Simulation summary

tetragonal K$_{2}$NiO$_{2}$ (potassium nickel oxide) (space group #139), -3% biaxial strain in the (001) plane, other dimensions held
functional: PBEsol
average distance from each atom to its closest neighbor: 2.086 Å
shortest O–neighbor distance in the first coordination shell: 1.682 Å
maximum first-shell O–neighbour separation r$_{max}$: 1.682 Å

trigonal WNbSSe$_{3}$ (space group #156), on the lattice of WTiSSe3
functional: PBE+D3(BJ)
average distance from each atom to its closest neighbor: 2.520 Å
mean distance d$_{avg}$ of the 6 nearest atoms from the Nb site: 2.521 Å

tetragonal NbNO$_{5}$ (space group #129)
functional: PBEsol
remark: doubtful
average distance from each atom to its closest neighbor: 1.501 Å
c lattice constant: 3.916 Å

K2MnPI (space group Ima2), +3% biaxial strain in the (100) plane, other dimensions held
functional: PBE
remark: not the ground state
average distance from each atom to its closest neighbor: 2.983 Å
shortest P–neighbor distance in the first coordination shell: 2.374 Å
maximum first-shell P–neighbour separation r$_{max}$: 2.374 Å

PtNi3Si4 (space group Pm), +1.5% biaxial strain in the (001) plane, other dimensions held
functional: PBEsol
average distance from each atom to its closest neighbor: 2.320 Å
shortest Ni–neighbor distance in the first coordination shell: 2.261 Å
maximum first-shell Ni–neighbour separation r$_{max}$: 2.778 Å

cubic ordered Ba$_{0.5}$Ca$_{0.5}$NbO$_{3}$ (space group #225), on the lattice of BaSrNb2O6
functional: PBEsol
average distance from each atom to its closest neighbor: 2.193 Å
mean distance d$_{avg}$ of the 12 nearest atoms from the Ca site: 2.864 Å

orthorhombic Au$_{2}$AgIn intermetallic (space group #25), +3.6% shear strain between [001] and [100]
functional: PBEsol
average distance from each atom to its closest neighbor: 2.842 Å
shortest Ag–neighbor distance in the first coordination shell: 2.839 Å
maximum first-shell Ag–neighbour separation r$_{max}$: 2.968 Å

tetragonal tellurium diiodide (space group #136), on the lattice of SeI2
functional: r2SCAN+D3(BJ)
average distance from each atom to its closest neighbor: 2.962 Å
mean distance d$_{avg}$ of the 4 nearest atoms from the Te site: 2.962 Å

Zr$_{2}$MoTiSe$_{8}$ (zirconium molybdenum titanium selenide), 2D sheet
functional: PBEsol
average distance from each atom to its closest neighbor: 2.574 Å
thickness between the outermost atoms: 3.297 Å
lattice constant a: 7.068 Å
unit cell dimension b: 12.24 Å
mean distance d$_{avg}$ of the 6 nearest atoms from the Mo site: 2.565 Å

Sn2Ge3Se3Te2 (space group R3m), +2.4% uniaxial strain along [010], other dimensions held
functional: PBEsol
average distance from each atom to its closest neighbor: 2.828 Å
shortest Sn–neighbor distance in the first coordination shell: 2.849 Å
maximum first-shell Sn–neighbour separation r$_{max}$: 3.161 Å

hexagonal Zr$_{2}$VN (zirconium vanadium nitride) (space group #194), on the lattice of Zr2AlN
functional: PBEsol
average distance from each atom to its closest neighbor: 2.443 Å
mean distance d$_{avg}$ of the 12 nearest atoms from the V site: 3.075 Å

orthorhombic Pd$_{3}$Ag$_{3}$Sn$_{2}$ intermetallic (space group #25), on the lattice of Ni3Ag3Sn2
functional: LDA
average distance from each atom to its closest neighbor: 2.710 Å
mean distance d$_{avg}$ of the 12 nearest atoms from the Pd site: 2.754 Å

PbSnO$_{2}$ (lead tin oxide), 2D sheet, +2% biaxial strain in its plane
functional: PBE
average distance from each atom to its closest neighbor: 2.311 Å
thickness between the outermost atoms: 2.330 Å
shortest Sn–neighbor distance in the first coordination shell: 2.298 Å
maximum first-shell Sn–neighbour separation r$_{max}$: 2.298 Å

WReO$_{6}$ (tungsten rhenium oxide), 2D sheet
functional: PBE
average distance from each atom to its closest neighbor: 1.820 Å
thickness between the outermost atoms: 6.375 Å
lattice constant a: 3.759 Å
unit cell dimension b: 3.793 Å
mean distance d$_{avg}$ of the 5 nearest atoms from the Re site: 1.878 Å

InB3N2P2 (space group P3m1), on the lattice of GaB3N2P2
functional: PBE+D3(BJ)
average distance from each atom to its closest neighbor: 1.846 Å
mean distance d$_{avg}$ of the 6 nearest atoms from the In site: 2.582 Å

ilmenite potassium metaantimonate, +4.5% shear strain between [0001] and [11-20]
functional: PBE
average distance from each atom to its closest neighbor: 2.135 Å
shortest Sb–neighbor distance in the first coordination shell: 2.026 Å
maximum first-shell Sb–neighbour separation r$_{max}$: 2.054 Å

monoclinic GeSi$_{2}$O$_{6}$ (space group #5), +2.4% uniaxial strain along [100], other dimensions held
functional: PBEsol
average distance from each atom to its closest neighbor: 1.639 Å
shortest O–neighbor distance in the first coordination shell: 1.623 Å
maximum first-shell O–neighbour separation r$_{max}$: 1.746 Å

CuV2S4 (space group Fd-3m), -3% biaxial strain in the (110) plane, other dimensions held
functional: PBEsol
remark: doubtful
average distance from each atom to its closest neighbor: 2.193 Å
shortest S–neighbor distance in the first coordination shell: 2.137 Å
maximum first-shell S–neighbour separation r$_{max}$: 2.339 Å

trigonal ordered CdS$_{0.5}$Se$_{0.5}$ (space group #156), -3.6% biaxial strain in the (0001) plane, other dimensions held
functional: PBE
average distance from each atom to its closest neighbor: 2.540 Å
shortest Cd–neighbor distance in the first coordination shell: 2.514 Å
maximum first-shell Cd–neighbour separation r$_{max}$: 2.626 Å

klockmannite copper monoselenide, +3% biaxial strain in the (0001) plane, other dimensions held
functional: PBEsol
average distance from each atom to its closest neighbor: 2.405 Å
shortest Cu–neighbor distance in the first coordination shell: 2.355 Å
maximum first-shell Cu–neighbour separation r$_{max}$: 2.459 Å

trigonal HfNbAlC (hafnium niobium aluminum carbide) (space group #164), +3% uniaxial strain along [0001], other dimensions held
functional: r2SCAN
average distance from each atom to its closest neighbor: 2.406 Å
shortest Hf–neighbor distance in the first coordination shell: 2.243 Å
maximum first-shell Hf–neighbour separation r$_{max}$: 2.243 Å

orthorhombic TiNbRh$_{4}$Al$_{2}$ intermetallic (space group #25), on the lattice of TiNbCo4Al2
functional: PBEsol
average distance from each atom to its closest neighbor: 2.484 Å
mean distance d$_{avg}$ of the 12 nearest atoms from the Rh site: 2.608 Å

MnFe2Ni2 (space group P4/mmm), -2.25% uniaxial strain along [001], other dimensions held
functional: PBE
remark: doubtful
average distance from each atom to its closest neighbor: 2.489 Å
shortest Ni–neighbor distance in the first coordination shell: 2.489 Å
maximum first-shell Ni–neighbour separation r$_{max}$: 2.501 Å

monoclinic MnZnAl$_{4}$Te$_{8}$ (manganese zinc aluminum telluride) (space group #5), +1% biaxial strain in the (001) plane, other dimensions held
functional: PBEsol
average distance from each atom to its closest neighbor: 2.650 Å
shortest Mn–neighbor distance in the first coordination shell: 2.683 Å
maximum first-shell Mn–neighbour separation r$_{max}$: 2.685 Å